First-principles data

C_N (next to 3 Al and 1 In) in Al2InN2P (P3m1) (25% C-doped) was studied in r2SCAN+rVV10, where its DOS within ~0.4 eV of EF equals 0.183 states/eV per atom.
Within DFT-r2SCAN, Sb_Si in nickel disilicide (R-3m) (-2% equibiaxial strain parallel to (111), Sb doping level 25%) is found to have a DOS within ~0.4 eV of EF of 0.353 states/eV per atom.
Within DFT-PBEsol, tungsten hemicarbide (P-31m) is found to have a DOS within ~0.4 eV of EF of 0.547 states/eV per atom.
Within DFT-PBEsol, In_Sn in alpha-tin(II) oxide (25% In-doped) is found to have a DOS within ~0.4 eV of EF of 0.162 states/eV per atom.
Si substituting for Al in C15 CaAl2 (Fd-3m) (1 in 16) was studied in DFT (LDA), where its DOS within ~0.4 eV of EF equals 0.490 states/eV per atom.
Sn3Si2Ge (I-4m2) was studied in DFT-PBEsol, where its DOS within ~0.4 eV of EF equals 0.121 states/eV per atom and its E_mix (ref. SnGe and SnSi, both I-4m2) equals 13.28 meV per atom.
V_Si^{×} (site 4 of 5) in MoW3GeSi7 (Pmm2) (simulation box of 24 atoms) was studied in DFT-r2SCAN, where its DOS within ~0.4 eV of EF equals 0.327 states/eV per atom.
Within DFT-r2SCAN, Ta3Nb3Fe7 (R3m) is found to have a DOS within ~0.4 eV of EF of 0.875 states/eV per atom, a DOS spin polarization near EF of 11.62 % and a maximum atom-resolved spin moment of 2.667 μ_B.
CoPtNi (P3m1) was studied in DFT-r2SCAN, where its DOS within ~0.4 eV of EF equals 0.987 states/eV per atom, its DOS spin polarization near EF equals -69.62 % and its maximum atom-resolved spin moment equals 2.130 μ_B.
Within PBE+D3(BJ), a neutral S vacancy (next to 3 Mo) in TiMoS4 (P-6m2) (24-atom cell) is found to have a DOS within ~0.4 eV of EF of 0.321 states/eV per atom.
ZrTi4N5 (I4/m) was studied in DFT-PBEsol, where its DOS within ~0.4 eV of EF equals 0.409 states/eV per atom.
Ni_Si (site 8 of 8) in IrTi2ZrHf4Si8 (Pm) (site fraction 1/16) was studied in DFT-r2SCAN, where its DOS within ~0.4 eV of EF equals 0.403 states/eV per atom.